DFT results

Compound & Space group & System & Method & Remark & Result \\
\hline
Cd$_4$Se$_3$S & Pmn2$_1$, No. 31 & Sb substituting for Se (SbSe) & r²SCAN+rVV10, against HSE06's band edges & - & acceptor ionisation energy (E$_A$ − E$_V$) 0.99 eV; ionization energy of the deepest defect level, measured from the nearer band edge 0.74 eV; defect luminescence band maximum 0.40 eV; classical capture barrier 0.12 eV \\
SrIrGa$_3$ & I4mm, No. 107 & (001) face & RPBE & - & E$_{ads}$(H) from RPBE -0.06 eV \\
VSe$_5$ & P$\bar{1}$, No. 2 & - & r²SCAN+rVV10 & - & crystallographic density D$_x$ 5.01 g/cm³; formation energy with respect to competing phases 39 meV/atom; cohesive energy of the solid 3.47 eV/atom \\
tetragonal diiron boride & I4/mcm, No. 140 & (211) face & RPBE & - & CO adsorption energy using the revised PBE functional of Hammer, Hansen and Nørskov -1.68 eV; COOH adsorption energy using the revised PBE functional of Hammer, Hansen and Nørskov -0.94 eV; DFT-RPBE adsorption energy of CO relative to that of COOH -0.75 eV \\
Zn$_2$Si$_2$SbAs$_3$ & C2, No. 5 & (001) face & r²SCAN+rVV10 & may be polar & surface energy σ 1.00 J/m2 \\
CuIn3As2Se2 & P-4m2 & - & HSE & - & calculated bandgap energy 0.47 eV \\
silica & C2/m, No. 12 & interstitial Be ($\mathrm{Be_{i}}$) & r²SCAN & - & binding energy E$_b$ of one inserted Be atom -3.70 eV; effective volume of one added beryllium atom -7.9 Å³; change in total magnetic moment of the cell on adding one Be atom 0.00 μB \\
K$_2$Re$_3$S$_6$ & C2/c, No. 15 & - & r²SCAN+rVV10 & - & crystallographic density D$_x$ 5.85 g/cm³; formation energy with respect to competing phases -80 meV/atom; cohesive energy of the solid 4.97 eV/atom \\
Pd$_3$In & Pm$\bar{3}$m, No. 221 & (111) face & r²SCAN & - & E$_{ad}$ of H using r²SCAN -0.63 eV; E$_{ads}$ of CO (r2SCAN) -1.984 eV; E$_{ads}$(H) − E$_{ads}$(CO) (r²SCAN) 1.36 eV \\
Fe4Rh3 & C2/m & - & r²SCAN & - & cell volume per atom 13.2 Å3/atom \\
Ba2GaGeN & P21/m & - & r²SCAN & - & E$_f$ -0.76 eV/atom \\
Nb$_4$Re & R$\bar{3}$m, No. 166 & (10$\bar{1}$1) face & r²SCAN & - & workfunction 3.43 eV \\